Ga2In2Se3Te (space group R3m) by r2SCAN+D3(BJ) → calculated VBM–CBM gap 0.3 eV
Rb2Mg2SbBi (space group P4mm), under uniaxial strain of +2% in the [001] direction by PBE+D3(BJ) → calculated VBM–CBM gap 0.6 eV
Ag3Pt (space group Pnnm) by PBE → calculated VBM–CBM gap 0.0 eV
MoVN2 (space group P6_3/mmc), biaxial ε∥ = -0.8%, (0001) plane by PBEsol → calculated VBM–CBM gap 0.0 eV